Simulation summary

formula  space group  method  electronic density of states at the Fermi level N(EF) [per eV per atom]
V₂CaAs₂  I4/mmm, tetragonal  r²SCAN  0.54
RuCoScP₂  I4̄m2, tetragonal  r²SCAN  0.41
Mg5Ir6Si  Immm  r²SCAN  0.39
Sn₂V  P6₂22, hexagonal  r²SCAN  0.73
Zr6Tl2H  Fm-3m  r²SCAN  0.49
Ga₂InTe₄  P4̄2m, tetragonal  r2SCAN+rVV10  0.37
In₂Au₅Mg  I4/mmm, tetragonal  r²SCAN  0.28
Ag4Sb3Se8  R-3m  r2SCAN+rVV10  0.61
YSc5Zn4  P4/mmm  r²SCAN  0.90
Ag₄Se₂S  C2/m, monoclinic  r²SCAN  0.15
CoCrAs₂  Pmn2₁, orthorhombic  r²SCAN  0.39
KCaPu2Br8  P2/m  r2SCAN+U  0.46
Ti4W2In3C3  C2/c  r²SCAN  0.37
PaLi₂I₈  C2/m, monoclinic  r2SCAN+rVV10  0.14
Ni₅YSi₃  Pnma, orthorhombic  r²SCAN  0.44
Ca8Ir2Au  Cm  r²SCAN  0.43